{"formula": "Tl6SI4", "sg": "P4/mnc", "xc": "HSE06", "calculated width of the largest electronic gap close to EF [eV]": 2.237, "calculated energy gap between occupied and unoccupied states [eV]": 2.237, "expt.": "band gap 2.04 eV (direct)"}
{"formula": "BaZn₂Ga₆", "sg": "#123", "case": "Ge_Ga center (10-fold site), 1 in 24", "xc": "r2SCAN", "N(E) within ~0.4 eV of EF [states/eV per atom]": 0.320}
{"formula": "ordered Cs₁.₅Rb₀.₅NaAs", "sg": "#156", "xc": "r2SCAN+D3(BJ)", "remark": "doubtful: it includes the strain energy of another functional's geometry", "enthalpy of mixing ΔH_mix from the P63/mmc end members Rb₂NaAs and Cs₂NaAs [meV atom⁻¹]": 2.602}
{"formula": "HgSb2", "sg": "I41/amd", "case": "(110) surface, 4.1 Å film", "xc": "HSE12s", "calculated smallest direct gap [eV]": 1.057}
{"formula": "ordered Pt₃Ge₁.₅Si₀.₅", "sg": "#38", "xc": "r2SCAN", "N(E) within ~0.2 eV of EF [states/eV per atom]": 0.386}
{"formula": "Fe₇Ir", "sg": "#139", "xc": "PBEsol", "a-axis lattice constant [angstrom]": 4.020, "c-axis lattice parameter [angstrom]": 11.44}
{"formula": "MnFe₂Co₂Ni₇", "sg": "#115", "case": "Co_Fe⁰ center, 48-atom cell, from the pure elements", "xc": "r2SCAN", "formation enthalpy [eV]": 0.35}
{"formula": "Cs₂K₂ZnBi₂", "sg": "#166", "xc": "PBEsol", "me* [mₑ]": 0.20}